Calculated properties

* tetragonal ZrNbGa (I4/mmm, #139), (100)-oriented surface, 9.6 Å film: SevenNet-0 (machine-learned potential) surface energy γ 1.9 J m-2
* tetragonal Ta2WB2 (P4/mbm, #127), (100)-oriented surface, 9.1 Å film: GGA-PBEsol surface energy γ 4.1 J m-2